Calculated properties

With RPBE//r2SCAN+rVV10, we obtain for the etch step Cl2(g) → Cl (on 1 O and 1 Ti) + Cl (on 1 Ti), with the surface's Ti-O parted (Cl2 breaking its Cl-Cl bond) on clean (001) surface of anatase TiO2 (surface area of 1.28 nm² per cell) (remark: not checked against measurements; a higher saddle may lie on the way; a lower path may exist; the saddle covers only a later part of the step; the surface is metastable, as it has a lower form) an activation barrier (from the start of the path) of 0.10 eV and a transition-state energy (relative to the separated reactants) of -0.05 eV.
With ωB97M-V/SMD//B3LYP-D4, we obtain for the third transition state in the aqueous cleavage of the Si-H bond of Si(OSiH3)2(SiH3)-H (a cluster model of silicon's native oxide) by OH⁻ with N(CH3)4⁺ (3 further explicit waters, etchant at 1 mol/L, its parts already together, associative path; at this point: H transfer) an intrinsic atomic orbital charge on the central Si of 1.51 e and an intrinsic atomic orbital charge on the leaving H of -0.46 e.
With PBE0-D3(BJ)/SMD//B3LYP-D4, we obtain for the H3PO4-aided aqueous reaction of water with the SiGe model cluster Ge(SiH3)3-SiH3 that breaks the Ge–Si bond (reactants plus 3 explicit H2O, etchant conc. 1 M, direct non-adduct route) (remark: this method missed its lab check; ωB97M-V's barriers for Ge and SiGe are far above those from measured etch rates) a Gibbs energy barrier at 25 °C (largest rise from the reactants or any minimum reached first) of 199.8 kJ/mol and a log10 of the Eyring rate per bond in s⁻¹ (25 °C, 1 mol/L of etchant) of -22.2.
Calculations on hexagonal elemental ruthenium (Ru) in P6_3/mmc, No. 194 (fully relaxed (11-22)[-1-123] shear deformation) with DFT (r2SCAN) (remark: past the first instability in r2SCAN) yield a shortest Ru-Ru distance (among the unstrained crystal's neighbours, at the highest stress) of 2.59 Å and a longest Ru-Ru distance (among the unstrained crystal's neighbours, at the highest stress) of 2.87 Å.
With PBEsol on r2SCAN+rVV10 geometries, we obtain for an unsupported (100) nanosheet comprising 6 cationic layers of antipolar Pbca-Hf0.5Zr0.5O2 (indices based on a 10.0 × 5.2 × 5.1 Å unit cell, layered Hf/Zr ordering, 1 adsorbed NH3 per face, 27 Å² surface cell) (remark: not checked against measurements; the bare film is only metastable) an energy change from the bare film (per NH3 taken up, negative if favorable) of -1.498 eV.
With r2SCAN+rVV10//rev-vdW-DF2, we obtain for SiH3SiHSiH3 adsorbed on Ni-terminated δ-Ni2Si(100) (axes b < a < c) precovered with 2.9 CH2CHCH2 per nm² (1.05 nm² cell) (remark: the same calculation in rev-vdW-DF2 missed its lab check on clean surfaces; the layer rearranges into a higher form than its reference, and a lower one may exist; an adsorbate has partly split; an adsorbed state may be short-lived; a bond is so stretched that an adsorbate may be little more than its pieces) a change in adsorption energy from the clean surface (positive if weaker) of 2.25 eV.
Calculations on a slab model of the orthorhombic Pca21 Hf0.5Zr0.5O2 (100) surface (free-standing, 6 cation layers) (polar axis c, Hf and Zr in alternating planes, 1×2 cell, bare, doped with 2 Dy for Hf and 1 O vacancy per 51 Å² cell, dopants in the outermost cation layer at the face with the lower vacuum level before doping) with r2SCAN+rVV10 (remark: not checked against measurements; the doped film is only metastable) yield a solution energy (taking up bixbyite Dy2O3 and giving off monoclinic HfO2) of 0.130 eV per Dy and a change on doping in the vacuum-level step (face with the higher vacuum level before doping minus face with the lower vacuum level before doping) of 0.96 eV.
With HSE06-D3(BJ)//r2SCAN+rVV10, we obtain for the reaction Fe(py)* + 2 Cl* → Fe vacancy + FeCl2(py)(g) (py = pyridine) at a top Fe atom (originally bonded to 5 Cl) on FeCl2(10-14) (surface area of 1.50 nm² per cell) (remark: not checked against measurements; includes a rearrangement of the surface; the vacancy's form may be peculiar to r2SCAN+rVV10) a desorption energy of the etch product of 3.38 eV.
Calculations on substitutional Zn on the Si site 2.8 Å below the Si/Ti-terminated C54-TiSi2(131) surface (axis convention a < b < c) with rev-vdW-DF2 (remark: this method missed its lab check on pure metals) yield a substitution energy (Zn taken from solid Zn, Si returned to solid Si) of 1.05 eV and a segregation energy (from the like site 4.6 Å deep, negative if this site is favored) of -0.02 eV.
With CCSD(T)//ωB97X-D3(BJ), we obtain for the unimolecular gas-phase decomposition of GeCl3(NSi2H6) to GeCl3 + NSi2H6 (remark: not checked against measurements) a bond dissociation energy at 0 K of 4.03 eV.
With DFT (PBEsol), we obtain for the band of the antisymmetric deformation of CH3 bonded to N (12 modes per cell) at the reacting site after the step N-H* + Hf(NMe2)4 → N-Hf(NMe2)3* + HNMe2 on β-Si3N4(10-10) functionalized with NH2 at 4.5/nm² and NH at 4.5/nm² (in-plane cell area of 1.3 nm²) (remark: such values missed their lab check in r2SCAN+rVV10; the product may have lower forms) a harmonic wavenumber (intensity-weighted mean) of 1411 cm-1.
Calculations on the band of the less bonded S-H stretch of hydrogen-bonded SH2 bonded to Zn (one mode per cell) at the reacting site before the step S-H* + HfCl4 → S-HfCl3* + HCl on ZB ZnS(110) at a coverage of 1 H2S per top-layer Zn (2/3 as H2S*, 1/3 as SH* + H*) (in-plane cell area of 1.2 nm²) with r2SCAN+rVV10 (remark: not checked against measurements) yield an infrared intensity (per cell, field normal to the surface) of 0.5 km/mol.
Calculations on the gas-phase dissociative electron attachment e⁻ + Pt(OH)(Me-amd) → Pt(Me-amd)⁻ (rearranged) + OH (Me-amd: N,N'-dimethylacetamidinato) with PBE0-D3(BJ)//ωB97X-D3(BJ) (remark: not checked against measurements) yield a thermochemical threshold energy at 0 K of 2.35 eV.
With LAK on r2SCAN geometries, we obtain for an O atom (bonded to 3 In at 2.08 to 2.13 Å) (the higher in coupling of 2 such) in a-InGaZnO (In:Ga:Zn = 3:1:1) (no defects, quench #8) (remark: such values missed their lab check; a learned potential made the glass) a quadrupole coupling C_Q of ¹⁷O of 4.99 MHz.
Calculations on N on O's site with added F near the interface of amorphous HfO2 on amorphous In2O3 (5.5 Å into the amorphous In2O3 from interface 1) with hybrid DFT (HSE06) (remark: one site in one model; includes a wider rearrangement of the stack; an unsure charge correction; its depth differs with its charge; not checked against measurements) yield a passivation reaction energy (negative if exothermic) exchanging atoms with F2 molecules (Fermi level at mid-gap of amorphous In2O3) of -2.41 eV and a passivation reaction energy (negative if exothermic) from HF, releasing 1/2 H2 (Fermi level at mid-gap of amorphous In2O3) of 0.49 eV.
With r2SCAN+rVV10, we obtain for 2L WSi2N4 (parallel, AbBcBbA BcCaCcB) (with -2% biaxial strain applied, stacking notation starts at the bottom, capitals mark anions) (remark: not checked against measurements) a valence band maximum relative to the vacuum above (at Γ) of -5.393 eV, a share of the valence band maximum on layer 1 from the bottom of 86 %, a share of the valence band maximum on layer 2 from the bottom of 14 %, a conduction band minimum relative to the vacuum above (at K) of -2.648 eV, a share of the conduction band minimum on layer 1 from the bottom of 0.00 % and a share of the conduction band minimum on layer 2 from the bottom of 100 %.
With hybrid DFT (HSE06), we obtain for a Si dangling bond (backed by two Si and one O) with added SH near the interface of SiO2 on Si0.75Ge0.25(001) strained to Si (0.8 Å into the Si0.75Ge0.25 from interface 2) (remark: one site in one model; shallow levels aren't counted; a lower structure may be missing) a stable charge across the gap of Si0.75Ge0.25 of 0.00 e.
Calculations on a Ga dangling bond (backed by two As and one O) with Ge in place of the Ga near the interface of Al2O3 on Ga-terminated GaAs(001) (depth 0.7 Å in GaAs from interface 1, upper cation-terminated GaAs(001)/Al2O3 interface) with hybrid DFT (HSE06) (remark: one site in one model) yield a net spin moment (charge state +2) of 0.00 μB, a length of the Ge atom's shortest bond, to O (charge state +2) of 1.774 Å and an intrinsic atomic orbital (IAO) charge of the Ge atom (charge state +2) of 0.79 e.
With HSE06-D3(BJ)//r2SCAN+rVV10 with a ωB97M-V cluster correction, we obtain for the etch step (*Ge)SiH3 + HF(g) → *GeH + SiH3F(g) (HF breaking the last Si-Ge back bond) on Ge(111), with one H on each top Ge atom (1.25 nm² cell) (remark: r2SCAN+rVV10 missed its lab check on barriers) an activation barrier (from the adsorbed state) of 1.65 eV, a transition-state energy (relative to the separated reactants) of 1.50 eV and a reverse barrier (from the adsorbed products) of 2.46 eV.
With optB86b-vdW on r2SCAN geometries, we obtain for vacancy-mediated migration of rhodium in cubic zirconium(III) nitride (ZrN) in Fm-3m, No. 225 (occupying the N lattice site, associated with a missing N atom) (remark: not checked against measurements; activation energies built on it missed their lab check) a migration barrier (in all three dimensions) of 3.33 eV and a top of the highest hop in which the guest moves (above the lowest guest-vacancy pair) of 2.28 eV.
Calculations on Fe dopant on the Hf site at the 180° (010) domain wall in orthorhombic Pca2_1 Hf0.5Zr0.5O2 (tetragonal distortion in antiphase across a Pbca-like boundary, polar layers not offset, cation planes alternating along the c axis, net charge -1, defect at nonpolar parent coordinates (0, 0, 0), 53 Å² of boundary per defect, boundary motion with O traversing the cation plane) with r2SCAN on r2SCAN+rVV10 geometries (remark: not checked against measurements) yield a barrier for the same area of wall without the defect of 0.774 eV.
Calculations on an In atom (bonded to 5 O; 2.69 Å from the defect) at an O vacancy holding two H (charge +2; as one H on metal and a hydroxyl; the missing O was bonded to 3 In; nearest metals In at 1.9 Å, In at 2.2 Å, In at 2.7 Å, In at 3.1 Å and In at 3.3 Å) in amorphous In-Zn oxide (In:Zn = 5:1) with HSE06 on r2SCAN geometries (remark: such values missed their lab check, which had only other elements; a learned potential made the glass) yield a quadrupole coupling C_Q of ¹¹⁵In of 199 MHz.
Calculations on a complex of the hydrogen interstitial and fluorine replacing oxygen in tetragonal hafnium(IV) silicate (HfSiO4) in I4_1/amd, No. 141 (charge +1, spin 1/2, about C1 symmetry, nucleus: Si with 3 O at 1.60 to 1.61 Å and 1 F at 1.70 Å, 1.98 Å from the atom with the most spin) with PBEsol on HSE06 geometries (remark: this charge is never the stable one) yield a net spin on the atom (in its Voronoi cell) of 0.019 electrons.
Calculations on tellurium replacing oxygen in monoclinic hafnium(IV) oxide in P2_1/c, No. 14 (charge -1, spin 1/2, on the O site with 3 Hf at a mean 2.08 Å, about C1 symmetry, nucleus: O with 3 Hf at 2.05 to 2.24 Å, 2.24 Å from the atom with the most spin) with r2SCAN on HSE06 geometries yield a quadrupole coupling eQVzz/h of ¹⁷O of 1.82 MHz and a net spin on the atom (in its Voronoi cell) of 0.043 electrons.
Calculations on a Zn atom (bonded to 5 O; to 4 O without the defect; 2.74 Å from the defect) at interstitial H (charge +1; as a hydroxyl; nearest metals In at 2.5 Å, In at 2.6 Å, Zn at 2.6 Å, In at 2.7 Å and Zn at 2.7 Å) in a-InGaZnO (In:Ga:Zn = 5:1:3) with DFT (r2SCAN) (remark: not checked against measurements; a learned potential made the glass; without the cell's charged background, about 0.2 eV higher per unit of positive charge; with the core hole its sign may differ) yield an initial-state Zn 1s binding-energy shift (relative to its element's mean in the defect-free film) of 0.12 eV and an initial-state Zn 1s binding-energy shift (relative to the same atom without the defect) of -0.30 eV.
With r2SCAN+rVV10, we obtain for the reaction O-H* + Sn(tBu)(NMe2)3 → O-Sn(tBu)(NMe2)2* + HNMe2 (first ligand exchange) on InGaZnO4 (amorphous, OH coverage 6.9 nm⁻²) (in-plane supercell area of 1.16 nm²) (remark: one patch of a glass that a learned potential made; charges from the smooth valence density) a Bader charge of the reacting O atom at the transition state of -1.31 e, a Bader charge of the reacting H atom at the transition state of 0.60 e, a Bader charge of the reacting Sn atom at the transition state of 1.96 e and a Bader charge of the reacting N atom at the transition state of -1.24 e.
With DFT (r2SCAN), we obtain for substitutional beryllium on an tantalum site in a-TaC (arithmetic mean over sites) (remark: not checked against measurements; a learned potential made the glass; some hops don't start from their lowest state; some hops differ from the host atom's; only 1 site gave a value; sites were chosen for an easy hop of the host's atom) a binding energy to a neighbouring Ta vacancy (positive if they attract) of -0.82 eV and an activation energy of the vacancy hop relative to Ta's own (barrier difference less binding) of -0.51 eV.
With r2SCAN-D4/SMD//B3LYP-D4, we obtain for HF-induced splitting of In(OH)2(H2O)-AsH2 (InAs model cluster) at its In–As bond under aqueous conditions (4 additional explicit H₂O, etchant at 1 mol L⁻¹, path starting with binding of the new group at the metal center) (remark: this method missed its lab check; includes the metal's uptake of water; the metal may hold too few waters) a Gibbs energy of the reactant complex relative to the separated reactants (25 °C) of -35.9 kJ/mol, a Gibbs energy of the first intermediate relative to the separated reactants (with the bond whole and a new group other than water on the metal, 25 °C) of -8.4 kJ/mol, a Gibbs energy of the second transition state relative to the separated reactants (3 H transfers, 25 °C) of 42.8 kJ/mol, a Gibbs energy of the second intermediate relative to the separated reactants (with the bond whole and a new group other than water on the metal, 25 °C) of 0.4 kJ/mol, a Gibbs energy of the third transition state relative to the separated reactants (In-As breaks, 25 °C) of 10.3 kJ/mol and a Gibbs energy of the product complex relative to the separated reactants (25 °C) of 1.4 kJ/mol.
Calculations on Ba on Al's site in Ga3AlP4 in P-43m (an ordered alloy) with DFT (r2SCAN) yield a distance from the Ba atom to its nearest neighbour, P (charge 0) of 2.83 Å, a displacement of the Ba atom from the lattice site (charge 0) of 0.81 Å, a distance from the Ba atom to its nearest neighbour, P (charge -1) of 2.89 Å and a displacement of the Ba atom from the lattice site (charge -1) of 0.61 Å.
Calculations on the N2 adsorbate on the Rh(111) slab with a pre-existing adlayer of 1.9 Cp rings/nm² (in-plane cell area 1.57 nm²) with rev-vdW-DF2 yield a shortest bond from adsorbate N to surface Rh of 1.91 Å and a N-N bond length within the adsorbate of 1.12 Å.
With hybrid DFT (HSE06), we obtain for niobium replacing aluminum in sapphire (aluminum(III) oxide) (charge +1, spin 1/2, about C1 symmetry, nucleus: Al with 6 O at 1.85 to 1.98 Å, 3.59 Å from the atom with the most spin) (remark: the isotropic part lacks core polarization) a principal ²⁷Al hyperfine value (smallest in size) of 11.3 MHz, a principal ²⁷Al hyperfine value (middle in size) of 11.4 MHz and a principal ²⁷Al hyperfine value (largest in size) of 14.4 MHz.
With binary-encounter-Bethe (BEB) theory on Hartree-Fock orbitals with an ωB97M-V threshold, we obtain for gaseous BHCl2 (name: dichloroborane) (remark: this method missed its lab check) a peak total electron-impact ionization cross section of 8.22 Å².